First-principles data

crystal & case & theory & remark & result \\
\hline
clean Ru(0001) & tricarbonyl(trimethylenemethane)ruthenium adsorbed on a full inhibitor layer of (dimethylamino)trimethylsilane (bound by SiMe3(NMe2) → SiC5H14N* + ½ H2; 1.9 per nm²), supercell area 1.57 nm², p$_{gas}$ = 10 Pa & transition-state theory on r²SCAN+rVV10 & not checked against measurements; it binds more strongly between the inhibitors; with estimated vibrations & lg θ$_{eq}$ for molecular adsorption at 250 °C, with no reactions considered -10.1 \\
bare TiN(100) & bis(acetylacetonato)dicarbonylruthenium adsorbed, 1.78 nm² cell, gas at 10 Pa & transition-state theory on rev-vdW-DF2//r²SCAN+rVV10 & not checked against measurements; the adsorbed molecule has a nearly broken bond & lg θ$_{eq}$ for molecular adsorption at 250 °C, with no reactions considered 0.0 \\
a-Ta$_{2}$O$_{5}$ with chemisorbed Mo(NtBu)2(NMe2) (OH: 4.7 nm⁻², bound through O, formed from Mo(NtBu)2(NMe2)2 + O-H* with HNMe2 released) & H2 adsorbed, supercell area 1.27 nm², p$_{gas}$ = 10 Pa & transition-state theory on r²SCAN+rVV10 & not checked against measurements; one patch of a glass that a learned potential made; the reference surface relaxed to a lower form; the slab has a lower form & lg θ$_{eq}$ for molecular adsorption at 250 °C, with no reactions considered -7.8 \\
hydroxylated hexagonal La$_{2}$O$_{3}$(0001) (10.0 OH/nm²) & MoO2Cl2 adsorbed on a full inhibitor layer of aniline (bound by aniline + OH* → C6H6N* + H2O; 3.3 per nm²), supercell area 1.20 nm², p$_{gas}$ = 10 Pa & transition-state theory on HSE06-D3(BJ)//r²SCAN+rVV10 & not checked against measurements; the slab has a lower form; the surface has many forms, and lower ones may exist; with estimated vibrations & lg θ$_{eq}$ for molecular adsorption at 400 °C, with no reactions considered -6.7 \\
θ-TaN(0001), with a full layer of NH in the places of the next N & MoCl5 adsorbed, 0.89 nm² cell, gas at 10 Pa & transition-state theory on optB88-vdW//r²SCAN+rVV10 & not checked against measurements; crowded by its periodic images; includes a change of the surface's moments; its electronic state is in doubt; the adsorbed molecule is an ion & lg θ$_{eq}$ for molecular adsorption at 250 °C, with no reactions considered 0.0 \\
a-HfO$_{2}$ (6.7 OH/nm²) after the reaction O-H* + Mo(NMe2)4 → O-Mo(NMe2)3* + HNMe2 & H2 adsorbed, supercell area 1.19 nm², p$_{gas}$ = 10 Pa & transition-state theory on r²SCAN+rVV10 & not checked against measurements; one patch of a glass that a learned potential made; the precursor's own reaction is doubtful & lg θ$_{eq}$ for molecular adsorption at 250 °C, with no reactions considered -8.0 \\
amorphous SiO2 with 4.1 OH per nm² & bis(ethylcyclopentadienyl)ruthenium adsorbed on a full inhibitor layer of phenol (bound by phenol + OH* → C6H5O* + H2O; 4.1 per nm²), 1.45 nm² cell, gas at 10 Pa & transition-state theory on r²SCAN+rVV10 & not checked against measurements; one patch of a glass that a learned potential made; the slab has a lower form; with estimated vibrations & lg θ$_{eq}$ for molecular adsorption at 250 °C, with no reactions considered -6.4 \\
OH-terminated disordered RuO$_{2}$ layer on Ru(0001) at 3.8 OH/nm², modelling native ruthenium oxide & bis(ethylcyclopentadienyl)ruthenium adsorbed on a full inhibitor layer of acetylacetone (enol) (bound by Hacac + OH* → C5H7O2* + H2O; 2.5 per nm²), supercell area 1.57 nm², p$_{gas}$ = 10 Pa & transition-state theory on r²SCAN+rVV10 & not checked against measurements; one patch of a glass that a learned potential made; with estimated vibrations & lg θ$_{eq}$ for molecular adsorption at 250 °C, with no reactions considered -2.1 \\
hydroxylated rutile SnO2(110), with 4.7 terminal OH and 4.7 bridging OH per nm² & MoCl5 adsorbed, 1.29 nm² cell, gas at 10 Pa & transition-state theory on optB88-vdW//r²SCAN+rVV10 & not checked against measurements; includes a surface proton's move; sensitive to the slab's thickness & lg θ$_{eq}$ for molecular adsorption at 250 °C, with no reactions considered 0.0 \\
clean W(110) & pentakis(dimethylamido)tantalum adsorbed on a full inhibitor layer of aniline (bound by aniline → C6H6N* + ½ H2; 2.7 per nm²), less one molecule per cell,, supercell area 1.48 nm², p$_{gas}$ = 10 Pa & transition-state theory on r²SCAN+rVV10 & not checked against measurements; with estimated vibrations & lg θ$_{eq}$ for molecular adsorption at 250 °C, with no reactions considered -5.8 \\
Cu2O(100) with 5.6 bridging OH per nm² (a model of copper's native oxide), carrying the product of Mo(C6H6)2 → C12H11Mo* + H* (by C-H scission) & H2 adsorbed, supercell area 1.43 nm², p$_{gas}$ = 10 Pa & transition-state theory on HSE06-D3(BJ)//r²SCAN+rVV10 & not checked against measurements; the precursor's own reaction is doubtful & lg θ$_{eq}$ for molecular adsorption at 250 °C, with no reactions considered -7.6 \\
amorphous MoO$_{3}$ slab with a surface OH density of 4.1 per nm², modeling the native oxide on molybdenum & MoCl5 adsorbed on a full inhibitor layer of butylphosphonic acid (bound by BuPO3H2 + OH* → PC4H10O3* + H2O; 3.4 per nm²), less one molecule per cell,, supercell area 1.46 nm², p$_{gas}$ = 10 Pa & transition-state theory on rev-vdW-DF2//r²SCAN+rVV10 & not checked against measurements; one patch of a glass that a learned potential made; the reference layer relaxed to a lower form; with estimated vibrations & lg θ$_{eq}$ for molecular adsorption at 400 °C, with no reactions considered -7.3 \\
hydroxylated (0001) face of hexagonal wurtzite ZnO with OH in bridging positions at 5.6 groups per nm² & bis(ethylcyclopentadienyl)ruthenium adsorbed, supercell area 1.08 nm², p$_{gas}$ = 10 Pa & transition-state theory on HSE06-D3(BJ)//r²SCAN+rVV10 & not checked against measurements; the polar slab has an unscreened field & lg θ$_{eq}$ for molecular adsorption at 250 °C, with no reactions considered -3.3 \\
clean Cu(111) & bis(ethylcyclopentadienyl)ruthenium adsorbed on a full inhibitor layer of butylphosphonic acid (bound by BuPO3H2 → PC4H10O3* + ½ H2; 5.4 per nm²), less one molecule per cell,, supercell area 1.48 nm², p$_{gas}$ = 10 Pa & transition-state theory on rev-vdW-DF2//r²SCAN+rVV10 & not checked against measurements; the reference layer relaxed to a lower form; with estimated vibrations & lg θ$_{eq}$ for molecular adsorption at 250 °C, with no reactions considered -10.5 \\
bare CoSi2(111), ending in a Si-Co-Si trilayer & tetrakis(dimethylamido)hafnium adsorbed on a full inhibitor layer of butanethiol (bound by BuSH → C4H9S* + H*; 3.6 per nm²), less one molecule per cell,, 1.10 nm² cell, gas at 10 Pa & transition-state theory on r²SCAN+rVV10 & not checked against measurements; with estimated vibrations & lg θ$_{eq}$ for molecular adsorption at 250 °C, with no reactions considered -5.8 \\
bare C54 TiSi$_{2}$(001) surface & H2 adsorbed on a full inhibitor layer of pyridine (bound by pyridine → C5H4N* + H*; 3.8 per nm²), supercell area 1.57 nm², p$_{gas}$ = 10 Pa & transition-state theory on optB88-vdW//r²SCAN+rVV10 & r2SCAN+rVV10 missed its lab check on layers' densities and losses; may be too slow, as its settled product isn't used; the slab has a lower form & lg θ$_{eq}$ for molecular adsorption at 250 °C, with no reactions considered -10.2 \\
pristine (110) surface of NiAl & MoOCl4 adsorbed, supercell area 0.92 nm², p$_{gas}$ = 10 Pa & transition-state theory on rev-vdW-DF2//r²SCAN+rVV10 & not checked against measurements & lg θ$_{eq}$ for molecular adsorption at 250 °C, with no reactions considered 0.0 \\
wurtzite CoO(0001) with 5.7 bridging OH per nm² (a model of cobalt's native oxide) & tetrakis(dimethylamido)hafnium adsorbed on a full inhibitor layer of ethanol (bound by EtOH + OH* → C2H5O* + H2O; 5.7 per nm²), 1.40 nm² cell, gas at 10 Pa & transition-state theory on rev-vdW-DF2//r²SCAN+rVV10 & not checked against measurements; this method nearly closes the oxide's gap; with estimated vibrations & lg θ$_{eq}$ for molecular adsorption at 250 °C, with no reactions considered -10.5 \\
a-Si$_{3}$N$_{4}$ with an areal density of 4.3 per nm² for NH$_{2}$ and 4.3 per nm² for NH & tricarbonyl(trimethylenemethane)ruthenium adsorbed on a full inhibitor layer of 1,2-ethanedithiol (bound by ethanedithiol + NH2* → C2H5S2* + NH3; 3.4 per nm²), less one molecule per cell,, supercell area 1.16 nm², p$_{gas}$ = 10 Pa & transition-state theory on HSE06-D3(BJ)//r²SCAN+rVV10 & not checked against measurements; one patch of a glass that a learned potential made; the reference layer relaxed to a lower form; the slab has a lower form; with estimated vibrations & lg θ$_{eq}$ for molecular adsorption at 250 °C, with no reactions considered -6.4 \\
clean NiSi(010) facet (space group No. 62 in the Pnma setting, shortest lattice vector b) & bis(cyclopentadienyl)ruthenium adsorbed, supercell area 1.13 nm², p$_{gas}$ = 10 Pa & transition-state theory on rev-vdW-DF2//r²SCAN+rVV10 & not checked against measurements; the adsorbed molecule has a nearly broken bond; the slab has a lower form & lg θ$_{eq}$ for molecular adsorption at 250 °C, with no reactions considered 0.0 \\
hydroxylated monoclinic ZrO2(-111), with 4.5 bridging OH per nm² & (2,4-dimethylpentadienyl)(ethylcyclopentadienyl)ruthenium adsorbed, 1.33 nm² cell, gas at 10 Pa & transition-state theory on ωB97M-V//r²SCAN+rVV10 & not checked against measurements & lg θ$_{eq}$ for molecular adsorption at 250 °C, with no reactions considered -4.0 \\
bare WC(0001), ending in W & (cyclopentadienyl)tris(dimethylamido)hafnium adsorbed, 0.88 nm² cell, gas at 10 Pa & transition-state theory on r²SCAN+rVV10 & not checked against measurements & lg θ$_{eq}$ for molecular adsorption at 250 °C, with no reactions considered 0.0 \\
clean Co(0001) & tetrakis(dimethylamido)hafnium adsorbed on a full inhibitor layer of butylphosphonic acid (bound by BuPO3H2 → PC4H10O3* + ½ H2; 5.4 per nm²), supercell area 1.47 nm², p$_{gas}$ = 10 Pa & transition-state theory on rev-vdW-DF2//r²SCAN+rVV10 & not checked against measurements; with estimated vibrations & lg θ$_{eq}$ for molecular adsorption at 250 °C, with no reactions considered -11.2 \\
amorphous InGaZnO$_{4}$ with 6.9×10¹⁴ OH/cm² & tetrakis(ethylmethylamido)hafnium adsorbed, supercell area 2.33 nm², p$_{gas}$ = 10 Pa & transition-state theory on r²SCAN+rVV10 & not checked against measurements; includes a rearrangement of the surface; one patch of a glass that a learned potential made; the adsorbed molecule has a nearly broken bond; the slab has a lower form & lg θ$_{eq}$ for molecular adsorption at 250 °C, with no reactions considered 0.0 \\
bare Pt(111) & MoO2Cl2 adsorbed on a full inhibitor layer of butanal (bound by butanal → C4H7O* + ½ H2; 5.4 per nm²), less one molecule per cell,, 1.67 nm² cell, gas at 10 Pa & transition-state theory on r²SCAN+rVV10 & not checked against measurements; it binds more strongly between the inhibitors; rates may be too high at low temperature; the reference layer relaxed to a lower form; with estimated vibrations & lg θ$_{eq}$ for molecular adsorption at 400 °C, with no reactions considered -8.5 \\